Simulation summary

RhCoIr2 [C2/m, No. 12] was studied in SevenNet-l3i5 (machine-learned potential) (remark: not the ground state), where its lowest zone-centre optic mode frequency (negative when imaginary) equals 82.04 cm-1.
Within WC, ordered Sn0.5Ge0.5 [P6_3mc, No. 186] is found to have a cell volume per atom of 29.1 Å³/atom.
AuCu2Sn [Amm2] (-0.5% biaxial strain in the (001) plane) was studied in PBE, where its cell length a equals 4.331 angstrom, its unit-cell parameter b equals 5.917 angstrom, its cell parameter along the c axis equals 10.33 angstrom, its crystal density equals 11.11 g/cc, its ⟨dNN⟩ equals 2.709 angstrom and its minimum distance from Sn to its nearest neighbors equals 2.779 angstrom.
Within PBE, GeO2 [C2/c, No. 15] ((001)-plane biaxial strain: +1.6%, cell clamped out of plane) is found to have a strain-induced change in total energy of 1.349 meV/atom and a mean in-plane normal stress in the tension-positive convention of 1.156 GPa.
Within mBJ, ZnS [P6_3/mmc, No. 194] is found to have a computed bandgap energy of 1.97 eV. Experimentally, ZnS (sphalerite, F-43m) has a band gap of 3.54 eV (298 K).
A 2D slab of ScSbSe2Te was studied in LDA (remark: doubtful), where its ionization potential (IP) equals 4.73 eV.
Within r²SCAN, Ru3Cu4Al3 [Pm, No. 6] (P = 2.5 GPa) is found to have a cell length a of 4.891 angstrom, a unit-cell parameter b of 4.126 angstrom, a cell parameter along the c axis of 6.471 angstrom, a crystal density of 8.363 g/cc, a ⟨dNN⟩ of 2.479 angstrom and a minimum distance from Cu to its nearest neighbors of 2.433 angstrom.
La3Y3TaNbSe14 [P1, No. 1] was studied in revTPSS (remark: doubtful), where its electron band mass equals 1.28 m_0.
Within BLYP, ordered ZnIn0.5Al1.5O4 [R-3m, No. 166] (with the lattice vectors of Zn2GaAl3O8) is found to have a computed minimum direct energy gap of 3.587 eV.
Within r²SCAN, chalcopyrite ZnSiP2 [I-42d, No. 122] is found to have a c13 of 67.89 GPa, a c33 of 148.2 GPa, a c44 of 77.56 GPa, a Poisson's ratio (Voigt–Reuss–Hill average) of 0.236, a longitudinal acoustic velocity (polycrystalline average) of 7.134 km s⁻¹ and a speed of sound (shear waves, polycrystal) of 4.192 km s⁻¹.
InZn4As3 [P4/mmm, No. 123] was studied in PET-OMAD-S (machine-learned potential), where its lowest zone-centre optic mode frequency (negative when imaginary) equals 12.05 cm-1.
Within PBEsol, LiF [Fm-3m] is found to have a cell length a of 4.008 angstrom, a crystal density of 2.676 g/cc and a ⟨dNN⟩ of 2.004 angstrom. When it is measured, a = 4.026 Å and the density is 2.64 g/cm³ (NaCl type).
Zn3Sb2O8 [C2/c] was studied in PBEsol, where its electron band mass equals 0.29 m_0.
Au3Bi2PS6 [P-3m1, No. 164] was studied in PBE, where its crystal density equals 8.346 g/cc, its ⟨dNN⟩ equals 2.704 angstrom, its cell length a equals 3.905 angstrom, its cell parameter along the c axis equals 18.56 angstrom and its mean distance d_avg of the 6 nearest atoms from the Au site equals 2.703 angstrom.
Within PBEsol, Ge2ZrNbO6 [Pmm2, No. 25] is found to have a cell length a of 3.968 angstrom, a unit-cell parameter b of 7.979 angstrom, a cell parameter along the c axis of 4.238 angstrom, a crystal density of 5.263 g/cc and a ⟨dNN⟩ of 1.989 angstrom.
Mn3Ni3Sn2 [Amm2, No. 38] ((001)-plane biaxial strain: +2.4%, cell clamped out of plane) was studied in vdW-DF-C09, where its D(E) averaged from about 0.2 eV below to about 0.2 eV above EF equals 0.919 states/eV per atom, its near-EF spin polarization equals -13.80 % and its maximum atom-resolved spin moment equals 2.341 μ_B.
Within PBEsol, Ge2Si [I-4m2] (remark: without LO-TO splitting) is found to have a highest Γ-point phonon frequency of 401 cm-1.
Within revPBE, Lu4IrAuAg2 [R-3m, No. 166] (under uniaxial strain of -1.2% in the [0001] direction) is found to have a cell volume per atom of 21.6 Å³/atom.
Within LAK, ordered Ta0.5Nb0.5N [P-6, No. 174] (remark: doubtful: it includes the strain energy of another functional's geometry) is found to have a heat of formation of -1.29 eV atom⁻¹.
SnPbSi [P3m1, No. 156] was studied in r²SCAN, where its crystal density equals 6.124 g/cc, its ⟨dNN⟩ equals 2.666 angstrom, its cell length a equals 4.245 angstrom, its cell parameter along the c axis equals 24.60 angstrom and its mean distance d_avg of the 4 nearest atoms from the Pb site equals 3.069 angstrom.
K2MnSn2O6 [C2221] was studied in PBE+U, where its heat of formation equals -1.93 eV atom⁻¹.
Ta2MoRu3Si3 [Amm2, No. 38] was studied in PBEsol (remark: doubtful: the average over energy may be far from the value at the Fermi level itself, and can even change the other way), where its D(E) averaged from about 0.2 eV below to about 0.2 eV above EF equals 0.665 states/eV per atom.
Within HSE06@PBE, low cristobalite (SiO2) (ε = +2% along [110], all other strain components zero) is found to have a computed bandgap energy of 7.27 eV. In the lab, unstrained SiO2 (quartz, P3121) shows a band gap of 9.0 eV (approximate).
LiScMn2O4 [P4/mmm, No. 123] was studied in SevenNet-l3i5 (machine-learned potential) (remark: not the ground state), where its cell volume per atom equals 11.9 Å³/atom.